Compound & Space group & Case & Theory & Remark & Result \\
\hline
gas-phase reaction TiCp2Cl2 → TiCp2Cl + Cl & - & - & CCSD(T)//PBE0-D3(BJ) & - & bond dissociation enthalpy at 298 K 318.1 kJ/mol \\
methylated amorphous SiO2 with 2.8 Si-CH3/nm² and 1.4 OH/nm² (model of SiOCH) & - & reaction C4H10O3P* + H2 → BuPO3H2 + H* at a full inhibitor layer of butylphosphonic acid (bound by BuPO3H2 + OH* → PC4H10O3* + H2O; 0.7 per nm²), 1.45 nm² cell, gas at 10 Pa & transition-state theory on optB88-vdW//r²SCAN+rVV10 & r2SCAN+rVV10 missed its lab check on layers' densities and losses; one patch of a glass that a learned potential made; the slab may have a lower form & Arrhenius activation energy of the reaction from the adsorbed state (250 °C) 1.77 eV; log10 of the rate constant of the reaction from the adsorbed state in s⁻¹ (250 °C) -6.7; log10 of the reverse rate constant in s⁻¹ (250 °C) 6.3; Arrhenius activation energy of desorption of the gaseous product (250 °C) 0.66 eV; log10 of the rate constant of desorption of the gaseous product in s⁻¹ (250 °C) 11.8; log10 of the reaction probability per collision (250 °C) -19.5 \\
delta-Pd2Al3 & P-3m1 & - & HSE & not checked against measurements & Fermi surface area summed over both spins 21.3 Å⁻²; mean Fermi velocity 11.6 ×10⁵ m/s; density of states at the Fermi level 0.198 states/(eV atom) \\
monoclinic (P21/c) ZrO2 where Ta occupies 12.5% of the cation sites and N occupies 6.25% of the anion sites & - & stress-free, one quasi-random Zr28Ta4O60N4 cell & r²SCAN+rVV10 & - & effective coordination number of Ta 6.6; mean bond length of Ta 2.072 Å; effective coordination number of Zr 6.7; mean bond length of Zr 2.142 Å; effective coordination number of O 3.4; mean bond length of O 2.133 Å \\
rutile SnO2 & - & (In_Sn + H_i) complex, in its lowest form at each charge & HSE & the supercell may bias an open shell's anisotropy; not checked against measurements & slope of the formation energy with tensile biaxial strain in the (001) plane (charge +1, Fermi level at the valence band top) -115 meV/%; slope of the formation energy with tensile strain under uniaxial stress along [100] (charge +1, Fermi level at the valence band top, minimum over orientations) -48 meV/%; slope of the formation energy with tensile strain under uniaxial stress along [100] (charge +1, Fermi level at the valence band top, maximum over orientations) 1 meV/% \\
gas-phase dissociative electron attachment e⁻ + Mg(vinyl)Cl → MgCl + C2H3⁻ & - & - & B2GP-PLYP-D3(BJ)//ωB97X-D3(BJ) & not checked against measurements & thermochemical threshold energy at 0 K 2.40 eV \\
gas-phase reaction [In(OH)3]2 → 2 In(OH)3 & - & - & a collision-limit estimate on ωB97M-V//PBE0-D3(BJ) & not checked against measurements & log10 of an upper bound on the high-pressure rate constant in s⁻¹ (200 °C) -4.9; log10 of an upper bound on the high-pressure rate constant in s⁻¹ (300 °C) -0.9; log10 of an upper bound on the high-pressure rate constant in s⁻¹ (400 °C) 1.9 \\
removal of one neutral hydrogen atom from gaseous TaH3⁻ to leave TaH2⁻ & - & - & ωB97M-V//ωB97X-D3(BJ) & not checked against measurements; a ground state's spin is unsure & dissociation energy at 0 K 3.14 eV \\
Ni2Si & Pnma & carbon diffusing interstitially, in the fastest direction, along [010] & r²SCAN + harmonic transition-state theory & not checked against measurements & log10 of the diffusivity in m²/s (100 °C) -18.3; log10 of the diffusivity in m²/s (400 °C) -12.9; log10 of the diffusivity in m²/s (800 °C) -10.4; activation energy of diffusion (Arrhenius slope at 400 °C) 0.90 eV; log10 of the diffusion prefactor D0 in m²/s (400 °C) -6.2 \\
bulk HfF4 & C2/c & etch reaction HfF4(s) + 3 HNMe2(g) → HfF(NMe2)3(g) + 3 HF(g) & ωB97M-V//r²SCAN+rVV10 & only r2SCAN+rVV10 has a lab check's verdict & overall reaction energy per atom removed 6.20 eV \\
a parallel bilayer of MoS2 sliding from AbA BcB to AbA CaC stacking & - & sites lettered from the bottom, anions in capitals & optB86b-vdW & not checked against measurements & lattice constant (fixed at the lone layer's) 3.161 Å; change in the electrostatic potential step (vacuum above minus below) 118.3 mV; switchable 2D polarization (half the magnitude of the change in the vertical dipole per area) 0.524 pC/m; 2D elastic constant C11 of one layer 138.8 N/m; 2D elastic constant C12 of one layer 32.5 N/m \\
an N dangling bond (backed by three Ga) near the interface of SiO2 on GaN(1-100) & - & 1.0 Å into the GaN from interface 1, Fermi level at the VBM of GaN, against H2 molecules & r²SCAN & one site in one model; not checked against measurements & formation energy from the H-passivated site (charge 0) 2.59 eV; formation energy from the H-passivated site (charge -1) 3.47 eV \\
Al substituting for Hf at the 180° domain wall on (010) in ferroelectric orthorhombic (Pca2_1) Hf0.5Zr0.5O2 & - & with the tetragonal pattern kept and the polar layers in register, cations ordered in planes that alternate along c, at -2% biaxial strain across the polar axis, charge -1, defect at (0, 0, 0) of the non-polar parent's cell, one defect per 53 Å² of wall & LDA on r²SCAN+rVV10 geometries & not checked against measurements; the periodic cell distorts the wall's potential step; uncorrected for its images' field, which can attract the wall & size of its energy difference between the two domains 0.012 eV \\
monoclinic HfO2 & - & Al_Hf, charge +1, no free-carrier scattering, averaged over directions & HSE06 (partly with r²SCAN force constants) + T-matrix and Boltzmann transport & the same calculation in r2SCAN missed its lab check on dopants that give free carriers; the defect's scattering is probably a little low; the host's anharmonic force constants fit less well than usual; rough, as a distortion around the defect is nearly unstable & threshold defect concentration (lowering the lattice thermal conductivity at 300 K by 10%) 2.1e+19 cm⁻³; threshold defect concentration (lowering the lattice thermal conductivity at 300 K by 50%) 3.3e+20 cm⁻³ \\
CCCC on Mo(321) & - & - & rev-vdW-DF2 & this method missed its lab check & formation energy (against CH4(g) and H2(g)) 4.35 eV \\
hydrogenated amorphous silicon carbonitride (a-SiCN:H, 39 at.% H, Si36N22C28H54 cell) & - & reaction Si-C + NH3 → Si-NH2 + H-C of one molecule with one Si-C bond, at one 1.89 Å bond picked for a low product, with the attacked Si bonded to 1 H, 1 N and 2 C, and the leaving C to 1 H and 3 Si at angles of 90°, 110° and 146° to the bond & transition-state theory on r²SCAN+rVV10 & not checked against measurements; the glass is a bond-switching model; rough, as the saddle's unstable mode wasn't resolved; no tunnelling or back reaction & log10 of the prefactor in s⁻¹ (including the zero-point term, 25 °C) 9.7; log10 of the rate constant in s⁻¹ (once the molecule is beside the bond, 400 °C) -4.5; log10 of the rate per bond in s⁻¹ (in equilibrium with the gas at 1 bar, 400 °C) -6.6; log10 of the prefactor in s⁻¹ (including the zero-point term, 400 °C) 9.8; log10 of the rate constant in s⁻¹ (once the molecule is beside the bond, 900 °C) 1.6; log10 of the rate per bond in s⁻¹ (in equilibrium with the gas at 1 bar, 900 °C) -1.5 \\
O-vacancy complex with 2 N in place of 2 neighboring O, near the interface between amorphous HfO2 and the amorphous In2O3 beneath it & - & 0.0 Å into the amorphous HfO2 from interface 1 & HISS & one site in one model; one charge is only metastable; the defect moves or rebonds away from this site; includes a wider rearrangement of the stack; the same calculation in HSE06 missed its lab check & transition level above valence band of amorphous In2O3 (+3/+2) 3.03 eV; transition level above valence band of amorphous In2O3 (+2/+1) 3.50 eV; transition level above valence band of amorphous In2O3 (+2/0) 3.10 eV \\
the second transition state in the aqueous cleavage of the Ge-Ge bond of Ge(GeH3)(OH)2-GeH3 (a cluster model of germanium) by OH⁻ with N(CH3)4⁺ & - & 3 further explicit waters, etchant at 1 mol/L, its parts already together, associative path; at this point: Ge-Ge breaks & B3LYP-D4/C-PCM & - & Ge-Ge distance (bond to the leaving group) 3.333 Å; magnitude of the imaginary frequency 36 cm-1 \\
GaN(0001) slab with its topmost Ga atoms present as 75% Ga–OH and 25% Ga–H2O & - & band of the torsion of OH bonded to Ga (the 2nd highest in wavenumber of 4 such; 2 modes per cell), 1.0 nm² cell & r²SCAN+rVV10 & the slab has an unscreened polarization field & share of the named motion in the band 74 % \\
HfZrO4 & Pc & (Ti_Hf + H_i) complex, an ordered alloy, in its lowest form at each charge & HSE & not checked against measurements & transition level above valence band (+1/0) 3.36 eV; pressure coefficient of the transition level's height above the valence band (+1/0) 19 meV/GPa; pressure coefficient of the transition level's depth below the conduction band (+1/0) -8 meV/GPa \\
carbon-depositing step CHC* → CH* + C* on mixed cobalt/silicon-terminated CoSi(100) & - & - & rev-vdW-DF2 & not checked against measurements; the surface itself rearranges & reaction energy (each species adsorbed separately) 0.55 eV \\
(0001) face of beta-Si3N4 carrying 6.0 NH2 sites and 6.0 NH sites per nm² & - & band of the scissor of NH2 bonded to Si (3 modes per cell) at the reacting site before the step N-H* + Si(nPr)Cl3 → N-Si(nPr)Cl2* + HCl, 1.5 nm² cell & rev-vdW-DF2 & such values missed their lab check in r2SCAN+rVV10 & harmonic wavenumber (intensity-weighted mean) 1480 cm-1 \\
Ta(NH2)F* dissociation into TaF* + NH2* on the nitrogen-terminated (10-11) surface of ε-TaN & - & - & rev-vdW-DF2 & this method puts whole depositions too far uphill & reaction energy (each species adsorbed separately) -0.06 eV \\
one In-for-Si substitution 1.5 Å deep in IrSi(011) with Si termination & - & axes b < a < c & RPBE on rescaled rev-vdW-DF2 geometries & the same calculation in rev-vdW-DF2 missed its lab check on pure metals; metastable, as the impurity lies lower away from the site & substitution energy (In taken from gaseous InH3 minus 3/2 H2, Si returned to solid Si) 0.59 eV \\
three-Ga-backed As dangling-bond trap near the HfO2-on-GaAs(110) interface & - & 1.1 Å into the GaAs from interface 2, the lower (110) face of GaAs against HfO2 & TASK & one site in one model; one charge is only metastable; the same calculation in HSE06 failed its lab check on Si and SiC & transition level above valence band of GaAs (+1/0) -0.85 eV \\
the gas-phase dissociation AlH2(OSiH3)⁺ → AlH2⁺ + SiH3O & - & - & ωB97M-V//ωB97X-D3(BJ) & not checked against measurements & dissociation energy at 0 K 2.49 eV \\
gaseous PtO & - & name: platinum monoxide & r²SCAN-D4//ωB97X-D3(BJ) & the singlet is spin-contaminated, so the true gap is probably about twice this & electronic energy of the singlet relative to the triplet 0.31 eV \\
gaseous AsCl2(OEt) & - & - & PBE0-D3(BJ) & - & dipole moment 1.61 D; HOMO energy -8.46 eV; computed HOMO-LUMO gap 7.07 eV; zero-point energy 192.7 kJ/mol; standard entropy at 298 K 390 J/(mol K); harmonic wavenumber of the strongest infrared band 1078 cm-1 \\
reaction TaOCl3(g) + e⁻ → TaCl3⁺(g) + O(g) + 2e⁻ & - & - & CCSD(T)//ωB97X-D3(BJ) & not checked against measurements & thermochemical threshold energy at 0 K 15.77 eV \\
reactant complex of the gas-phase reaction MoH2Cp2 + SiH3NHSiH3 → MoH(N(SiH3)2)Cp2 + H2 & - & singlet; second reactant: a molecular model of an imide bridge; surface modeled: silicon nitride & r²SCAN-D4//ωB97X-D3(BJ) & not checked against measurements & enthalpy at 298 K relative to the separated reactants -29.0 kJ/mol \\
amorphous InGaZnO4 (a-InGaZnO4) & - & In atom (bonded to 6 O; 3.88 Å from the defect) at an O vacancy holding one H (charge +1; as H on metal; the missing O was bonded to 2 Ga and 1 Zn; nearest metals Ga at 1.8 Å, Zn at 1.8 Å, Ga at 2.9 Å, Zn at 3.8 Å and Ga at 3.9 Å) & r²SCAN & not checked against measurements; a learned potential made the glass; without the cell's charged background, about 0.2 eV higher per unit of positive charge; with the core hole its sign may differ & initial-state In 1s binding-energy shift (relative to its element's mean in the defect-free film) -0.13 eV; initial-state In 1s binding-energy shift (relative to the same atom without the defect) 0.04 eV \\
aq. reaction producing Si(OH)2(PH2)(SiH3) + H2 from H2O + SiH(OH)(PH2)(SiH3) & - & undissociated molecules at 1 mol/L in pure water, no explicit solvent & DLPNO-CCSD(T)/CBS//B3LYP-D4 plus ωB97M-V/SMD solvation & checked against only a few measurements & Gibbs energy of reaction at 25 °C -77.6 kJ/mol \\